Simulation summary

| Formula | Symmetry | Case | Method | Remark | Result | experiment |
|---|---|---|---|---|---|---|
| BiO₂ | C2/c | under biaxial strain of +3% in the (001) plane | LDA | doubtful | hole mass (harmonic mean over directions) 1.932 m_e | - |
| Al7N3Sb2As2 | P1 | - | PBEsol | - | hole mass (harmonic mean over directions) 0.866 m_e; median energy of the optical transitions 3.372 eV | - |
| C56H62Ge2 | P-1 | - | SCAN+rVV10 | - | hole mass (harmonic mean over directions) 0.833 m_e | - |
| Zn₂Sc₃AlO₈ | R3̄m | using the Zn₂Ga₃AlO₈ cell parameters | LDA | - | hole mass (harmonic mean over directions) 0.915 m_e | - |
| Al₄PAsSb₂ | Cm | uniaxially strained by +3% along [001], zero transverse strain | PBEsol | doubtful | hole mass (harmonic mean over directions) 0.205 m_e | - |
| α-AgGaO₂ | - | (0001)-plane biaxial strain: +2.25%, cell clamped out of plane | GLLB-SC | doubtful | hole mass (harmonic mean over directions) 1.196 m_e | - |
| Cu₂CdSiS₄ | I4̄2m | - | BLYP | - | hole mass (harmonic mean over directions) 0.488 m_e | - |
| H₅AsCl₂ | Imm2 | - | rev-vdW-DF2 | doubtful | hole mass (harmonic mean over directions) 2.171 m_e | - |
| Ag₂MgSnSTe₃ | Cc | - | r²SCAN | - | hole mass (harmonic mean over directions) 0.275 m_e; shear modulus (Hill average) 13.17 GPa; Young's modulus (Hill average) 35.71 GPa; Poisson's ratio (Hill average) 0.356; longitudinal speed of sound in a polycrystal 3.363 km/s | - |
| SiO₂ | I4̄2d | at a pressure of 6 GPa | HSE06 | doubtful | hole mass (harmonic mean over directions) 4.845 m_e | - |
| Sn2TiO4 | P42/mbc | -3% uniaxial strain along [110] | r²SCAN | - | hole mass (harmonic mean over directions) 0.850 m_e; energy relative to the unstrained cell 5.674 meV/atom; uniaxial stress, positive in tension -3.739 GPa | - |
| ramsdellite-type TiO₂ | - | uniaxial [010] strain of -1.5% | PBEsol | - | hole mass (harmonic mean over directions) 1.817 m_e; energy relative to the unstrained cell 2.803 meV/atom; uniaxial stress, positive in tension -5.362 GPa | unstrained TiO2 (anatase, I41/amd): hole mass 0.8 m_e |
| C₃H₁₂AlN | R3m | - | r2SCAN+D3(BJ) | doubtful | hole mass (harmonic mean over directions) 3.376 m_e | - |
| Sr₈Sn₃GeP₈ | P1 | using the Ba₈Sn₃GeP₈ cell parameters | r²SCAN | doubtful | hole mass (harmonic mean over directions) 1.497 m_e | - |
| Rb2SBr4 | I4/mmm | - | rSCAN | - | hole mass (harmonic mean over directions) 6.559 m_e | - |
| Ti₂RuNiBi₂ | I4̄2d | (001)-plane biaxial strain: +1.6%, cell clamped out of plane | r²SCAN | - | hole mass (harmonic mean over directions) 0.635 m_e; energy relative to the unstrained cell 8.867 meV/atom; mean in-plane stress, positive in tension 4.412 GPa | - |
| BaCu₂O₂ | I4₁/amd | - | PBEsol | - | hole mass (harmonic mean over directions) 0.845 m_e | - |
| InBO3 | R-3c | on the lattice of FeBO3 | PBEsol | - | hole mass (harmonic mean over directions) 1.289 m_e | - |
| MgB₂O₄ | I4/m | - | HSE06 | doubtful | hole mass (harmonic mean over directions) 3.657 m_e | - |
| PbCd₂SeTe₂ | P3m1 | at a pressure of 2 GPa | LDA | - | hole mass (harmonic mean over directions) 0.289 m_e | - |
| epsilon-In₂S₃ | - | uniaxial [0001] strain of +1.5% | r²SCAN | - | hole mass (harmonic mean over directions) 0.699 m_e; energy relative to the unstrained cell 1.447 meV/atom; uniaxial stress, positive in tension 1.402 GPa | - |
| LiSc₂BiO₆ | R3 | under biaxial strain of -1.5% in the (0001) plane | r2SCAN+rVV10+SOC | doubtful | hole mass (harmonic mean over directions) 1.877 m_e | - |
| K₂SI₃Br₃ | Fmm2 | - | SCAN | doubtful | hole mass (harmonic mean over directions) 0.788 m_e | - |
| Mg₄Zn₄S₇Se | P3m1 | - | mBJ | - | hole mass (harmonic mean over directions) 0.847 m_e | - |
| Ba₂Ga₂O₅ | Ima2 | using the Ba₂In₂O₅ cell parameters | r²SCAN | doubtful | hole mass (harmonic mean over directions) 2.332 m_e | - |
| ilmenite-type ZnGeO₃ | - | - | LDA | - | hole mass (harmonic mean over directions) 2.229 m_e | - |
| β-Al2TiO5 | Cmcm | +2.4% biaxial strain in the (001) plane | vdW-DF-C09 | - | hole mass (harmonic mean over directions) 0.985 m_e | - |
| C₂₂H₁₀Cl₄N₂ | P1̄ | at a pressure of 2 GPa | r2SCAN+D3(BJ) | doubtful | hole mass (harmonic mean over directions) 1.669 m_e | - |
| GaAsO4 | P21/c | - | PBEsol | - | hole mass (harmonic mean over directions) 1.379 m_e; shear modulus (Hill average) 116.3 GPa; Young's modulus (Hill average) 293.5 GPa; Poisson's ratio (Hill average) 0.262; longitudinal speed of sound in a polycrystal 7.760 km/s | - |
| C₅FeSe₅ | C2/c | - | LDA | - | hole mass (harmonic mean over directions) 1.174 m_e | - |
| ZnIn₄As₄S | R3m | - | EV93 | - | hole mass (harmonic mean over directions) 0.108 m_e | - |
| MgGa₂GeO₆ | R3 | - | PBEsol | - | hole mass (harmonic mean over directions) 1.726 m_e; median energy of the optical transitions 9.840 eV | - |